{"formula": "α-Ga2O3 (R-3c) with Ti on 3.12% of the Ga sites (1.3×10²¹ cm⁻³)", "case": "periodic array of neutral dopants, at the undoped r2SCAN lattice, site symmetry 1, no spin-orbit coupling", "xc": "TASK on r2SCAN geometries", "remark": "the same calculation in HSE06 missed its lab check; another form is close in energy, and other methods may prefer it; other states lie between the host-like edges", "calculated change in Eg with doping (host-like valence edge to host-like conduction edge) [eV]": 0.119}
{"formula": "initially bare NbN(100) after substitution of 2.6 N per nm², each by 3 Cl", "case": "0.78 nm² cell", "xc": "r2SCAN+rVV10", "remark": "from a provisional projection", "mean Cl-Nb ICOHP for added chlorine bonded to 1 Nb [eV]": -5.16, "mean BO(Cl–Nb) by ICOBI, added Cl bonded to 1 Nb": 0.91}
{"formula": "a-InZnO (In:Zn = 1:2)", "case": "In atom (bonded to 5 O; to 4 O without the defect; 2.99 Å from the defect) at an O vacancy with one H 3.9 Å away (charge -1; as H on metal; the missing O was bonded to 1 In and 3 Zn; the metals nearest to the vacant site are In at 1.7 Å, Zn at 1.8 Å, In at 2.4 Å, In at 2.5 Å and Zn at 3.2 Å)", "xc": "LAK on r2SCAN geometries", "remark": "such values missed their lab check, which had only other elements; a learned potential made the glass; it may ionize in a larger cell; metals trap two of the electrons, and in HSE06 such forms are almost never as stable as charge +1; includes a lasting rearrangement of the glass; the sign means little, as η is near 1", "QCC C_Q for In-115 [MHz]": -258}
{"formula": "In-Ga-Zn oxide (amorphous, 1:4:1 metal atomic ratio)", "case": "O atom (bonded to 2 Ga and 1 Zn; 2.16 Å from the defect) at interstitial H (charge -1; as a hydroxyl; nearest metals Ga at 2.5 Å, Ga at 2.7 Å, In at 2.7 Å, In at 2.7 Å and Zn at 2.8 Å)", "xc": "r²SCAN", "remark": "not checked against measurements; a learned potential made the glass; metals trap two of the electrons, and in HSE06 such forms are almost never as stable as charge +1; includes a lasting rearrangement of the glass; without the cell's charged background, about 0.2 eV higher per unit of positive charge; with the core hole its sign may differ", "O 1s binding energy shift without final-state effects, relative to the O average in the defect-free film [eV]": 0.06, "initial-state contribution to the O 1s binding energy shift, referenced to the same atom with no defect present [eV]": 0.11}
{"formula": "bare (001) surface of the monoclinic polymorph of HfO2", "case": "ordered monolayer of the carboxylic acid C7HF5O2 (R-COOH → RCOO* + H*, R = pentafluorophenyl, H* on a surface anion), 2.53 molecules per nm², 2 per cell", "xc": "r2SCAN+rVV10 on rev-vdW-DF2 geometries", "remark": "not checked against measurements; the surface may rebuild to a lower form; includes a rearrangement of the surface", "energy of reaction per attached molecule starting from the unfunctionalised substrate and the gas (negative if downhill) [eV]": -3.48}
{"formula": "reaction ZrCpCl3* + Al(CH3)3* → Al(CH3)3Cl* + ZrCpCl2* on Al-terminated D023-ZrAl3(110)", "xc": "harmonic transition-state theory on optB88-vdW//rev-vdW-DF2", "remark": "the same calculation in rev-vdW-DF2 missed its lab check on barriers; only an estimate, as no saddle converged", "log10(kf/s⁻¹) at 200 °C, per site at unit coverages": 6.4, "log10(kf/s⁻¹) at 300 °C, per site at unit coverages": 7.5, "log10(kf/s⁻¹) at 400 °C, per site at unit coverages": 8.3, "log10 of the reverse rate constant in s⁻¹ at 300 °C, per site at unit coverages": 6.8}
{"formula": "wurtzite CdS", "sg": "P63mc", "case": "Rh on Cd's site", "xc": "r2SCAN+rVV10 with HSE06 band edges", "remark": "less sure for a partly filled d or f shell", "ε(0/+) − Ev [eV]": 0.66, "donor ionization energy (0/+) [eV]": 1.57}
{"formula": "pristine α-Al2O3(1-102)", "case": "etch step (*Cl)2(*O)2AlCl → the surface without it + AlCl3(g) (AlCl3 leaving; once the site has reacted with 3 HCl), 1.22 nm² cell", "xc": "rev-vdW-DF2//r2SCAN+rVV10", "remark": "not checked against measurements; a lower path may exist; the products lie above the transition state; the saddle covers only part of the step", "kinetic barrier [eV]": 0.24}
{"formula": "near-interfacial H_i defect in an a-La2O3/a-SiO2 stack", "case": "3.1 Å into the amorphous La2O3 from interface 1, bonded to 1 La + 1 O at charge +1, bonded to 3 La at charge -1, Fermi level at the VBM of amorphous La2O3, against H2 molecules", "xc": "HISS", "remark": "one site in one model; the H stays a proton, with its electrons on the stack's own atoms; not checked against measurements", "E^f (q = 0) [eV]": 0.98}
{"formula": "Si(110) with a single hydrogen atom chemisorbed on each first-layer silicon atom", "case": "etch step (*Si)(*SiH)2SiF + HF(g) + H2O(g) → (*Si)(*SiH)SiF2 + *SiH2 + H2O(g) (HF breaking the Si-Si chain bond, with H2O as the proton's relay), 1.25 nm² cell", "xc": "HSE06-D3(BJ)//r2SCAN+rVV10 with a CCSD(T) cluster correction", "remark": "not checked against measurements", "total adsorption energy of the two co-adsorbed reactants (negative for exothermic adsorption) [eV]": -0.69, "E_rxn (non-interacting products minus non-interacting reactants) [eV]": -0.34, "energy of the adsorbed products relative to the separated reactants [eV]": -0.51, "desorption energy E_des of the volatile product [eV]": 0.18}
{"formula": "SrF2", "sg": "Fm-3m", "case": "fluorite-type structure, in tension along [111], other stresses relaxed", "xc": "RPBE", "remark": "not checked against measurements", "critical engineering strain εc at peak tensile stress [%]": 12.5}
{"formula": "NiSi deposited by thermal ALD on Ni/Si-terminated NiSi(111), Ni(iPr-amd)2 then SiH4", "case": "doses: 10 Pa for 2 s then 100 Pa for 10 s, with 5 s purges, iPr-amd: N,N'-diisopropylacetamidinate", "xc": "a mean-field microkinetic model on optB88-vdW//rev-vdW-DF2 (worse than guessing on published processes)", "remark": "this model missed its lab check; growth from the precursor alone may be false; the precursor already loosens a ligand as it lands; the model has no sink for the precursor's carbon, so any that stays limits growth; no growth of NiSi, with solid SiC favoured; that may be false, as this functional puts deposition too far uphill", "net Ni loading per cycle at T = 100 °C [atoms/nm²]": 0.010, "net Si loading per cycle at T = 100 °C [atoms/nm²]": 0.049}
{"formula": "Sn-doped t-Hf0.5Zr0.5O2 (P42/nmc, 6.25% Sn on cation sites)", "case": "clamped to the polar phase's (111) plane at -2% biaxial strain, in its own lowest orientation, one quasi-random Hf15Zr15Sn2O64 cell", "xc": "r2SCAN+rVV10", "remark": "the tetragonal cell is distorted, and is tetragonal only on average", "volume per cation [Å^3]": 34.18, "in-plane film stress, averaged over the two in-plane directions (tensile > 0) [GPa]": 1.2}
{"formula": "a 4-atom Mg cluster on monolayer 1T-HfS2", "case": "lowest form found, unreacted with the surface", "xc": "r2SCAN+rVV10", "remark": "this method missed its lab check", "Eb = [n E_adatom/slab − E_cluster/slab − (n − 1) E_slab]/n [eV]": -0.13, "detachment energy of one atom to an isolated adatom [eV]": -0.09, "energy per metal atom referenced to the bulk phase of the metal [eV]": 0.43, "per-atom atomization energy of the supported cluster, to free atoms and the bare surface [eV]": 1.39, "reaction energy for dissociation into adsorbed fragments of 2 and 2 atoms [eV]": 0.15}
{"formula": "zinc-blende gallium arsenide", "sg": "#216", "case": "Mg_Ga-N_As, charge -1, C3v symmetry, local vibrational mode: the 3rd highest of 3", "xc": "r²SCAN", "KE(As)/KE(mode) for As at 2.62 Å from defect Mg (2nd highest ratio of 3 such atoms)": 0.04, "mode kinetic energy fraction on As at 2.62 Å from the defect Mg atom (3rd highest value among 3 such neighbors)": 0.04, "vibration angle of the defect's Mg atom from a ⟨111⟩ direction [°]": 1}
{"formula": "near-surface diffusion of H away from the bulk in Al/Ru-terminated RuAl(110)", "case": "the most weakly bound atom of an adsorbed layer of 10.5 H atoms/nm² (8 per cell), with the others left on the surface, from its most stable site 2.15 to 4.3 Å deep to that up to 2.15 Å deep, no tunneling", "xc": "r2SCAN+rVV10 + harmonic transition-state theory on rescaled rev-vdW-DF2 geometries and vibrations", "remark": "not checked against measurements; the slab may have a lower magnetic state", "rate constant at 200 °C expressed as log₁₀(k/s⁻¹)": 11.5, "rate constant at 300 °C expressed as log₁₀(k/s⁻¹)": 11.8, "rate constant at 400 °C expressed as log₁₀(k/s⁻¹)": 12.0}